Calculations on palladium monosilicide (space group Pnma, no. 62) (structure type MnP, b < a < c, shear plane (010), shear direction [100], all other σij = 0) with RPBE yield a τ_true at shear strain γ = 19.2% of 7.78 GPa, a τ_true at shear strain γ = 21% of 7.75 GPa and a τ_true at shear strain γ = 24.5% of 7.58 GPa.
Calculations on near-interface oxygen vacancy in a-HfO₂/a-SiO₂ (1.5 Å from interface 1 on the amorphous SiO₂ side) with HSE06 (remark: one site in one model; the carrier is trapped on other atoms nearby; this method missed its lab check) yield a thermodynamic transition level ε(0/-1) relative to the valence band maximum of amorphous HfO₂ of 5.23 eV and a thermodynamic transition level ε(-1/-2) relative to the valence band maximum of amorphous HfO₂ of 5.35 eV.
Calculations on Ga on In's site next to a vacancy of In in bixbyite In2O3 (space group Ia-3) (on the In site with 6 O neighbours at a mean 2.19 Å and the In site with 6 O neighbours at a mean 2.19 Å, net spin 2 μB at charge +1 and 1 μB at charge 0) with DD-r²SCAN (remark: the same atoms are lower as another defect; such values missed their lab check) yield an Eem for electron capture at q = +1 (vertical, if radiative) of 0.93 eV and a vertical excitation energy from the defect level to the CBM, initial charge state 0 of 3.18 eV.
Calculations on the reaction O-H* + Ni(iPr-amd)2 → O-Ni(iPr-amd)* + HiPr-amd (first ligand exchange; iPr-amd = N,N'-diisopropylacetamidinato) on hydroxylated monoclinic HfO2(-111), with 2.3 terminal OH and 2.3 bridging OH per nm² (1.31 nm² cell) with ωB97M-V//r²SCAN+rVV10 (remark: not checked against measurements; crowded by its periodic images) yield a ΔE_ads before reaction (negative if bound) of -2.28 eV.
With HSE06, we obtain for a complex of a lithium dopant on a gallium site and a zinc dopant on a gallium site (Li_Ga–Zn_Ga) in β-gallium(III) oxide (space group C2/m, no. 12) (charge 0, spin 1/2, on the Ga site with 4 O at a mean 1.84 Å and the Ga site with 4 O at a mean 1.84 Å, about C1 symmetry, nucleus: Ga with 6 O at 1.94 to 2.09 Å, 1.98 Å from the atom with the most spin) (remark: the isotropic part lacks core polarization) a smallest-magnitude principal value of the ⁶⁹Ga hyperfine tensor of -53.7 MHz, a middle principal value of A(⁶⁹Ga) by magnitude of -54.8 MHz and a largest-magnitude principal value of the ⁶⁹Ga hyperfine tensor of -55.3 MHz.
Calculations on the etch step (*Ge)SiBr3 + HCl(g) → *GeH + SiBr3Cl(g) (HCl breaking the last Si-Ge back bond) on H-terminated Ge(111) (one H per surface Ge atom) (A_cell = 1.25 nm²) with HSE06-D3(BJ)//r²SCAN+rVV10 with a ωB97M-V cluster correction (remark: r2SCAN+rVV10 missed its lab check on barriers) yield an activation energy Ea with respect to the adsorbed reactant state of 2.40 eV, a saddle-point energy relative to the separated-reactant asymptote of 2.17 eV, a transition-state energy relative to the adsorbed products of 2.67 eV and an overall energy barrier (largest increase from any state to a subsequent one, including desorption) of 2.40 eV.
Calculations on a freestanding (100) thin film (t = 0.45 nm) of tantalum monocarbide (space group Fm3̄m, no. 225) (2-monolayer film, J ∥ [001], 300 K) with RPBE on rescaled r²SCAN geometries (remark: not checked against measurements) yield a ballistic-limit G/W of 5.65 G₀/nm, a ballistic conductance normalised to cross-sectional area of 0.973 ×10¹⁵ S/m², a (G_bal/A)/(G_bal/A)_bulk of 1.05 and a fraction of bulk conductivity at the same constant scattering time of 0.809.
Calculations on a complex of a nitrogen dopant on a selenium site and a tantalum dopant on a tungsten site (N_Se–Ta_W) in 2H-tungsten diselenide (space group P6₃/mmc, no. 194) (2H polytype, at the measured lattice, charge 0, atom: Ta with 1 N at 2.02 Å and 5 Se at 2.58 to 2.62 Å, part of the defect) with r2SCAN yield a net Bader charge on Ta in the ground state of 1.71 e.
With harmonic transition-state theory on optB88-vdW//rev-vdW-DF2, we obtain for the reaction AlH3(N(CH3)3)* → AlH2(N(CH3)3)* + H* on Al/Ir-terminated IrAl(110) precovered with 6.8 Cl per nm² (slab cell with a surface area of 1.02 nm²) (remark: the same calculation in rev-vdW-DF2 missed its lab check on clean surfaces' barriers; it may split as it lands; the saddle has no imaginary mode on a rigid slab; may be too fast, as any rise to the separated fragments isn't counted) a log10 kf(200 °C) in s⁻¹ of 11.6, a log10 kf(300 °C) in s⁻¹ of 11.8 and a log10 kf(400 °C) in s⁻¹ of 11.9.
Calculations on SiCl₂* → SiCl* + Cl* on a NiSi(111) slab (Ni/Si-terminated) with a preadsorbed Cl coverage of 3.5 nm⁻² (slab cell with a surface area of 1.16 nm²) with optB88-vdW//rev-vdW-DF2 (remark: the same calculation in rev-vdW-DF2 missed its lab check on clean surfaces' barriers; the saddle has no imaginary mode on a rigid slab; the surface itself rearranges; any barrier to entering the layer is left out) yield a transition-state energy relative to the gas-phase reactant of -1.50 eV.
With LAK on r²SCAN geometries, we obtain for a Zn atom (with a share of the trapped electrons; neighbours O at 1.94, 1.94 and 2.37 Å; nearest metal Ga at 2.36 Å; 1.82 Å from the defect) at an O vacancy with one H 4.0 Å away (charge -1; as H on metal; the missing O was bonded to 2 Ga and 2 Zn; the metals nearest to the vacant site are Ga at 1.3 Å, Zn at 1.8 Å, Zn at 2.0 Å, Zn at 3.1 Å and Ga at 3.6 Å) in amorphous In-Ga-Zn oxide (In:Ga:Zn = 1:3:6) (remark: such values missed their lab check; a learned potential made the glass; metals trap two of the electrons, and in HSE06 such forms are almost never as stable as charge +1; includes a lasting rearrangement of the glass) an electric quadrupole interaction constant C_Q(⁶⁷Zn) of 39.7 MHz and a quadrupole asymmetry parameter η of 0.64.
Calculations on an O atom (bonded to 2 In and 2 Zn; 3.35 Å from the defect) at an O vacancy holding one H (charge +1; as H on metal; the missing O was bonded to 2 In and 2 Zn; nearest metals Zn at 1.9 Å, In at 2.0 Å, Zn at 2.3 Å, In at 2.4 Å and Zn at 3.3 Å) in a-In-Zn-O (cation ratio In:Zn = 1:2) with LAK on r²SCAN geometries (remark: such values missed their lab check; a learned potential made the glass) yield a nuclear quadrupole coupling constant C_Q of ¹⁷O of -0.94 MHz.